CaZnSn (space group No. 186), structure optimized with r2SCAN
functional: LAK + Boltzmann transport with a constant mean free path
remark: not checked against measurements
orbital magnetoresistance with the field perpendicular to the current (three-axis average, field × mean free path = 100 T nm): 2.1 %
orbital magnetoresistance with the field perpendicular to the current (three-axis average, field × mean free path = 1000 T nm): 120 %
ordinary (orbital) longitudinal magnetoresistance averaged over three axes at a field–mean-free-path product of 100 T nm: 0.27 %
ordinary (orbital) longitudinal magnetoresistance averaged over three axes at a field–mean-free-path product of 1000 T nm: 6.1 %

OH- and H-passivated Si(100)-2×1 (one of each per dimer, OH lining one side of the row and H the other), Br atom (bonded to Hf; one of 4 alike) of intact adsorbed HfBr4, 0.85 nm⁻² coverage
functional: r²SCAN on r²SCAN+rVV10 geometries
Bader charge on Br in the ground state: -0.58 e
Bader charge on Br in the core-hole state, including the charge of the hole: 0.12 e
adsorbate's uptake of Bader electrons in response to core ionisation (overstates the charge transfer): 0.11
peak-to-peak variation of the initial-state bromine 3d5/2 shift among like atoms: 0.59 eV

a-InGaZnO4 cooled at a rate of 3 × 10¹² K/s, Zn atom (bonded to 4 O; 2.37 Å from the defect) at interstitial H (charge +1; as a hydroxyl; nearest metals Zn at 2.4 Å, Zn at 2.4 Å, In at 2.6 Å, Zn at 2.7 Å and In at 2.9 Å)
functional: r2SCAN meta-GGA
remark: not checked against measurements; a learned potential made the glass; without the cell's charged background, about 0.2 eV higher per unit of positive charge; with the core hole its sign may differ
initial-state ΔBE(Zn 1s) vs. the Zn mean in the defect-free film: -0.43 eV
initial-state contribution to the Zn 1s binding energy shift, referenced to the same atom with no defect present: 0.20 eV

β-trisilicon tetranitride, Fe interstitial, 1 × 10^20 defects per cm^3, each with charge +1 and 3 unpaired electrons, no scattering by free carriers, mean over crystal directions
functional: r²SCAN + T-matrix and Boltzmann transport
remark: this method missed its lab check on dopants that give free carriers; the defect's scattering is probably a little low; leaves out scattering by the defect's spin or reorientation; this method makes the pure crystal's conductivity far too high
κ_lat at 300 K with defect-induced IFC changes alone (defect mass set to zero): 180 W/m-K

bare TiN(100) slab, reaction [C4H7O]* + RuCp2 → C5H5* + [C4H7O]Ru(C5H5)* (RuCp2 = bis(cyclopentadienyl)ruthenium) at a full inhibitor layer of butanal (bound by butanal → C4H7O* + ½ H2; 5.6 per nm²), less one molecule per cell,, supercell area 1.78 nm², p_gas = 10 Pa
functional: transition-state theory on optB88-vdW//r²SCAN+rVV10
remark: not checked against measurements; from a constrained structure, not a true saddle; the constraint may raise the top; with estimated vibrations
activation energy of the reaction from the adsorbed state, from the local Arrhenius slope at 250 °C: 3.37 eV
common logarithm of the forward reaction rate coefficient (per second, from the adsorbed state) at 250 °C: -19.7
log10 kr (reverse reaction, kr in s⁻¹) at 250 °C: -0.6
log10(r_fwd / s⁻¹) per site at 250 °C, reverse reaction neglected: -25.6

TiCl4/α-MoO3(010) (clean surface), 0.77 intact molecules per nm²
functional: r²SCAN+rVV10
surface distortion energy: 0.01 eV
ΔE_def of the adsorbate: 0.02 eV
adsorbate-slab interaction energy, excluding deformation energies: -0.41 eV
ΔEc,nl on adsorption (nonlocal dispersion term): -0.30 eV
change in zero-point vibrational energy on adsorption: 0.01 eV
highest harmonic ν̃ of the adsorbate: 500 cm⁻¹

the transition state of the gas-phase protolysis PtCl2(CO)2 + CH3OH → Pt(CH3O)Cl(CO)2 + HCl, singlet path, step 1 of 2
functional: ωB97X-D3(BJ)
H-Cl bond distance (bond that forms during the reaction): 2.01 angstrom
Mayer bond order of the H–Cl bond formed in the reaction: 0.18

Mo(PF3)6 adsorbed on Mo(110) with an O precoverage of 6.8 nm⁻², simulation cell of 1.75 nm² in the surface plane
functional: r²SCAN+rVV10//rev-vdW-DF2
remark: the same calculation in rev-vdW-DF2 missed its lab check on clean surfaces
adsorption energy ΔE_ads (exothermic negative): -0.87 eV
adsorption energy penalty vs. the clean surface (positive = weaker binding): -0.21 eV

RP-structured Ba3Ti2O7, (001) film at 0% biaxial strain, space group Fmm2
functional: r²SCAN+rVV10
remark: not checked against measurements
energy of the strained cell relative to the stress-free cell: 0.3 meV per formula unit
mean in-plane stress σ∥ (tension positive): 0.0 GPa

SiH3-SnH3 cluster model of SiGeSn at the second transition state of Si–Sn bond hydrolysis by liquid water, 3 further explicit waters, in pure water, direct path with no adduct; at this point: 2 H transfers
functional: B3LYP-D4/C-PCM
length of the Si–Sn bond to the leaving group: 4.344 angstrom
magnitude of the imaginary wavenumber: 1304 cm⁻¹

isolated NO molecule on defect-free, free-standing hexagonal bilayer SiO2, in its physisorption well on the way out
functional: rev-vdW-DF2 on r²SCAN+rVV10 geometries
net magnetic moment: 1 Bohr magnetons

Ru(acac)2(CO) adsorbed on Ru/Si-terminated CsCl-type RuSi(110), acac: acetylacetonate
functional: rev-vdW-DF2
shortest Ru–Si bond length between adsorbate and surface: 2.46 angstrom
shortest Ru_ads–Ru_surf distance: 2.88 angstrom
shortest C–Ru bond length between adsorbate and surface: 2.15 angstrom
max. C-C bond length (adsorbate): 1.51 angstrom
maximum Ru-O bond length within the adsorbate: 2.11 angstrom
maximum C-O bond length within the adsorbate: 1.29 angstrom

HfCp(NMe2)3 adsorbed on bare bixbyite Y2O3(111), 0.52 intact molecules per nm²
functional: r²SCAN+rVV10
net QTAIM charge of the adsorbate: -0.18 e
vacuum-level change caused by the adsorbate: -0.13 eV

OH adsorbed on Si-terminated C54-TiSi2(111)
functional: r²SCAN+rVV10//rev-vdW-DF2
remark: the same calculation in rev-vdW-DF2 missed its lab check
formation energy w.r.t. H2O(g) + H2(g): -0.92 eV

gas-phase DEA reaction IrS3 + e⁻ → IrS2⁻ + S
functional: B2GP-PLYP-D3(BJ)//ωB97X-D3(BJ)
remark: not checked against measurements
thermochemical threshold at 0 K: 0.64 eV

the reaction SiCl(CH3)3* → Si(CH3)3* + Cl* on Cu(111)
functional: harmonic transition-state theory on rev-vdW-DF2
remark: this method missed its lab check on barriers
200 °C forward rate constant, log10(k/s⁻¹): 1.5
300 °C forward rate constant, log10(k/s⁻¹): 3.3
400 °C forward rate constant, log10(k/s⁻¹): 4.6
log10 of the reverse reaction rate per site in s⁻¹ at unit coverages and 300 °C: 2.6
common logarithm of the reaction probability per molecule striking the surface from the gas at 300 °C: -8.8